{"formula": "H adsorbed on Mo(110)", "case": "H coverage 1.8 atoms/nm², lowest-energy site", "xc": "rev-vdW-DF2", "H height above the topmost atoms of the clean surface [Å]": 1.12, "closest hydrogen–molybdenum contact distance [Å]": 1.94, "Bader net atomic charge Q(H) [e]": -0.45}
{"formula": "transition state for diffusion of H into the Si-terminated tetragonal MoSi2(112) surface", "case": "the most weakly bound atom of an adsorbed layer of 9.7 H atoms/nm² (8 per cell), with the others left on the surface, between its most stable site up to 2.15 Å deep and that 2.15 to 4.3 Å deep", "xc": "rev-vdW-DF2", "H height above the topmost atoms of the clean surface [Å]": -2.80, "closest hydrogen–silicon contact distance [Å]": 1.68, "distance from H to its nearest H neighbor in the adlayer [Å]": 4.31, "Bader net atomic charge Q(H) [e]": -0.51}
{"formula": "one hydrogen atom incorporated on the iridium sublattice of IrAl at 0.3 Å below the Al/Ir-terminated (110) face", "case": "H sits at the side of the vacancy, whose formation is included", "xc": "rev-vdW-DF2", "H height above the topmost atoms of the clean surface [Å]": 1.03, "Δr(H) relative to the lattice site [Å]": 2.36, "closest hydrogen–iridium contact distance [Å]": 1.69, "closest hydrogen–aluminum contact distance [Å]": 2.02, "Bader net atomic charge Q(H) [e]": -0.31, "max. host atom displacement [Å]": 0.15}
{"formula": "subsurface interstitial H under the Si-terminated CoSi2(111) surface", "case": "the most weakly bound atom of an adsorbed layer of 10.1 H atoms/nm² (5 per cell), with the others left on the surface, most stable site up to 2.58 Å deep", "xc": "rev-vdW-DF2", "H height above the topmost atoms of the clean surface [Å]": -2.79, "closest hydrogen–cobalt contact distance [Å]": 1.47, "distance from H to its nearest H neighbor in the adlayer [Å]": 4.28, "Bader net atomic charge Q(H) [e]": -0.25}
{"formula": "TS for inward diffusion of H at Ir(111)", "case": "1.7 H/nm², most stable surface site ↔ most stable subsurface site within the top 2.15 Å", "xc": "rev-vdW-DF2", "H height above the topmost atoms of the clean surface [Å]": -1.20, "closest hydrogen–iridium contact distance [Å]": 1.63, "Bader net atomic charge Q(H) [e]": -0.03}
{"formula": "TS for inward diffusion of H at Cu(111)", "case": "the most weakly bound atom of an adsorbed layer of 15.8 H atoms/nm² (8 per cell), with the others left on the surface, between its most stable site up to 2.15 Å deep and that 2.15 to 4.3 Å deep", "xc": "rev-vdW-DF2", "remark": "the saddle leads to a state with another adatom moved", "H height above the topmost atoms of the clean surface [Å]": -1.22, "closest hydrogen–copper contact distance [Å]": 1.62, "distance from H to its nearest H neighbor in the adlayer [Å]": 2.49, "Bader net atomic charge Q(H) [e]": -0.21}
{"formula": "transition state for diffusion of H into the Si-terminated tetragonal WSi2(112) surface", "case": "1.2 H/nm², most stable surface site ↔ most stable subsurface site within the top 2.15 Å", "xc": "rev-vdW-DF2", "H height above the topmost atoms of the clean surface [Å]": -1.81, "closest hydrogen–silicon contact distance [Å]": 1.63, "closest hydrogen–tungsten contact distance [Å]": 1.74, "Bader net atomic charge Q(H) [e]": -0.66}
{"formula": "H incorporated interstitially just under the mixed Al–Sc termination of Al3Sc(111)", "case": "1.1 H nm⁻², minimum-energy site for 2.15 Å ≤ depth ≤ 4.3 Å", "xc": "rev-vdW-DF2", "H height above the topmost atoms of the clean surface [Å]": -3.71, "closest hydrogen–aluminum contact distance [Å]": 1.82, "closest hydrogen–scandium contact distance [Å]": 2.05, "Bader net atomic charge Q(H) [e]": -0.97}
{"formula": "subsurface hydrogen occupying an interstitial position in Si-terminated NiSi2(111)", "case": "2.0 H nm⁻², minimum-energy site for 2.58 Å ≤ depth ≤ 5.16 Å", "xc": "rev-vdW-DF2", "H height above the topmost atoms of the clean surface [Å]": -5.12, "closest hydrogen–silicon contact distance [Å]": 1.76, "Bader net atomic charge Q(H) [e]": -0.50}
{"formula": "H absorbed interstitially just under the (111) surface of Al", "case": "2.0 hydrogen atoms per nm², in the most stable of the sites lying up to 2.15 Å under the surface", "xc": "rev-vdW-DF2", "H height above the topmost atoms of the clean surface [Å]": -1.63, "closest hydrogen–aluminum contact distance [Å]": 1.89, "Bader net atomic charge Q(H) [e]": -1.04}
{"formula": "subsurface interstitial H under the Pt(111) surface", "case": "the most weakly bound atom of an adsorbed layer of 14.8 H atoms/nm² (7 per cell), with the others left on the surface, most stable site up to 2.15 Å deep", "xc": "rev-vdW-DF2", "H height above the topmost atoms of the clean surface [Å]": -1.40, "closest hydrogen–platinum contact distance [Å]": 1.85, "distance from H to its nearest H neighbor in the adlayer [Å]": 3.06, "Bader net atomic charge Q(H) [e]": 0.02}